According to HSE06 on r²SCAN+rVV10 geometries, rock salt AlN with Gd on 4.17% of the cation sites (stress-free, one quasi-random Al46Gd2N48 cell) (remark: not checked against measurements; 4f levels left out) has a valence-band maximum relative to that of the wurtzite phase, aligned at the anions of 0.84 eV and a CBM relative to wurtzite CBM (aligned at the anions) of 0.65 eV.

At the HSE06 on r²SCAN+rVV10 geometries level, B1-phase Al0.75Sc0.25N with Lu occupying 12.5% of cation sites (relaxed lattice parameters and positions (zero stress), one Al30Sc12Lu6N48 SQS, no configurational averaging) (remark: not checked against measurements) shows a valence-band maximum relative to that of the wurtzite phase, aligned at the anions of 1.24 eV and a CBM relative to wurtzite CBM (aligned at the anions) of -1.20 eV.

According to HSE06 on r²SCAN+rVV10 geometries, zinc blende ZnO with Be on 16.7% of the cation sites (stress-free, one quasi-random Zn40Be8O48 cell) (remark: not checked against measurements) has a valence-band maximum relative to that of the wurtzite phase, aligned at the anions of 0.01 eV and a CBM relative to wurtzite CBM (aligned at the anions) of -0.12 eV.

At the HSE06 on r²SCAN+rVV10 geometries level, Lu-doped layered hexagonal GaN (50% of cation sites, layers held flat) (relaxed lattice parameters and positions (zero stress), one Ga24Lu24N48 SQS, no configurational averaging) (remark: not checked against measurements) shows a valence-band maximum relative to that of the wurtzite phase, aligned at the anions of 0.89 eV and a CBM relative to wurtzite CBM (aligned at the anions) of -0.09 eV.